Computed values

1. amorphous InGaZnO4 quenched at 3 K/ps, Zn atom (neighbours O at 1.96, 2.01, 2.07, 2.15 and 2.16 Å; nearest metal Ga at 2.71 Å; 2.9 Å from the defect) at interstitial H (charge +1; as a hydroxyl; nearest metals In at 2.6 Å, Zn at 2.6 Å, In at 2.6 Å, Ga at 2.7 Å and Zn at 2.9 Å): DFT-r2SCAN (remark: such values missed their lab check; a learned potential made the glass; includes a lasting rearrangement of the glass) electric quadrupole interaction constant C_Q(⁶⁷Zn) 27.7 MHz, ηQ 0.26
2. monoclinic HfO2 in P21/c, Cu on Hf's site, charge 0, spin 1/2, about C1 symmetry: r2SCAN on HSE06 geometries (remark: a lower, rearranged state exists) summed spin population Σρ(Cu) 0.00 electrons, summed spin population Σρ(Hf) -0.03 electrons, summed spin population Σρ(O) 1.03 electrons
3. c-Si, copper-boron pair (Cu_i–B_Si), most stable configuration of each charge state: DFT-HSE06 Ω_rel at q = 0 -10.4 Å3, strain derivative of the formation energy in charge state 0 under tensile biaxial strain in the (001) plane 80 meV/%, strain sensitivity of the defect formation energy under [110] uniaxial tensile stress, signed minimum over orientations (q = 0) 32 meV/%, highest slope of formation energy vs. tensile strain among defect orientations, uniaxial stress along [110], charge 0 43 meV/%
4. amorphous SiO2 with 4.1 OH per 100 Å² of surface, inhibitor layer of butylphosphonic acid (bound by BuPO3H2 + OH* → PC4H10O3* + H2O), surface cell area 1.45 nm²: optB88-vdW//r2SCAN+rVV10 (remark: r2SCAN+rVV10 missed its lab check on layers' densities and losses; one patch of a glass that a learned potential made; the reference surface relaxed to a lower form; the slab has a lower form) saturation coverage θ_sat (filled until no sites remain or further molecules gain over 0.6 eV less than the first) 3.4 molecules per nm²
5. gas-phase reaction HCl + Si(OH)(OSiH3)3 → H2O + SiCl(OSiH3)3, second reactant: a molecular model of a lone silanol; surface modeled: silica: PW6B95-D3(BJ)//ωB97X-D3(BJ) (remark: not checked against measurements) enthalpy change of the reaction at 298 K 12.2 kJ/mol
6. Ru(CH2CHCHCH2)(PhEt)/purge/O3/purge/H2/purge sequence for thermal ALD of Ru on Ru(10-15), doses: 10 Pa for 2 s then 100 Pa for 10 s then 100 Pa for 10 s, with 5 s purges, PhEt: ethylbenzene: a mean-field microkinetic model on RPBE//rev-vdW-DF2 (worse than guessing on published processes) (remark: this model missed its lab check; every site acts as a step edge in the model; the precursor already loosens a ligand as it lands; the model has no sink for the precursor's carbon, so any that stays limits growth; no growth of Ru; that may be false, as this functional puts deposition too far uphill; may be a numerical spike; a gap in growth may be false, as a full layer can jam in the model) net growth per cycle (GPC) of Ru at 200 °C 0.077 atoms/nm²
7. CCHCHC(O)CHC(a) → CCHC(O)CHCC(a) + H(a) on the Mo(110) facet: r2SCAN+rVV10//rev-vdW-DF2 (remark: the same calculation in rev-vdW-DF2 missed its lab check) Ea from the adsorbed reactant 0.88 eV
8. gas-phase abstraction pathway from NbCl5 + SiCl3 to NbCl4 + SiCl4: ωB97M-V//ωB97X-D3(BJ) (remark: this method missed its lab check on transition metals' reaction enthalpies) enthalpy change of the reaction at 298 K -200.5 kJ/mol, ΔG_rxn (100 °C, 1 bar) -199.2 kJ/mol, ΔG_rxn (200 °C, 1 bar) -198.5 kJ/mol, ΔG_rxn (300 °C, 1 bar) -197.7 kJ/mol, ΔG_rxn (400 °C, 1 bar) -196.9 kJ/mol
9. β-Si3N4(0001) with NH2 and NH coverages of 6.0 and 6.0 nm⁻², band of the antisymmetric N-H stretch of NH2 bonded to Si (2 modes per cell) at the reacting site after the step N-MoF5* + NH3 → N-MoF4(NH2)* + HF (earlier: MoF6 binds at N-H and loses F as HF; one surface proton had also moved), 1.5 nm² surface cell: DFT-PBEsol (remark: the product may have lower forms) average length of the bonds undergoing the stretching vibration 1.022 angstrom
10. vacuum-separated Hf0.5Zr0.5O2 (111) slab containing 3 cation planes and constructed from the non-centrosymmetric orthorhombic structure (space group Pca2_1), polar axis [001], Hf planes alternating with Zr planes, O → 2 F substitution at a coverage of 4 per 45 Å² on each surface: HSE06 on r2SCAN+rVV10 geometries (remark: this method missed its lab check; it may have no barrier to the lower form; only metastable; the k-mesh can miss a band edge) ionisation energy from the bulk band edge (polarisation's positive face) 10.03 eV, ionization energy from the bulk VBM at the negative polar surface 9.86 eV
11. bare W(110), reaction Hf(NMe2)4 → C8H23HfN4* + H* (by C-H scission; Hf(NMe2)4 = tetrakis(dimethylamido)hafnium) at a full inhibitor layer of N,N-dimethylaniline (bound by PhNMe2 → C8H10N* + ½ H2; 2.0 per nm²), 1.48 nm² cell: rev-vdW-DF2//r2SCAN+rVV10 (remark: not checked against measurements) ETS relative to the separated reactants 0.72 eV, surface reaction barrier starting from the adsorbed state 1.48 eV, shift of the transition-state energy by the inhibitor, inhibited less uninhibited surface, each at its best site 3.76 eV, ΔE_rxn (separated reactants → adsorbed products) -0.05 eV
12. dissociation of adsorbed TiBr into adsorbed Ti and Br on Al-terminated Al3Ti(110): rev-vdW-DF2 (remark: the saddle has no imaginary mode on a rigid slab; the program warned about an electronic state) stretched Ti-Br bond length in the TS geometry (bond breaking) 4.88 angstrom, q_Bader(ads) at the TS -0.38 e, zero-point vibrational energy correction to the forward reaction barrier -0.01 eV
13. alpha-Al2O3 in No. 167, carbon-carbon pair (CAl–CAl), charge +2, Ci symmetry, local vibrational mode: the 3rd highest of 6, shared by the defect's C and C: RPBE at r2SCAN's lattice (remark: its lab check passed, but had no case like this) mode frequency (harmonic) 1303 cm-1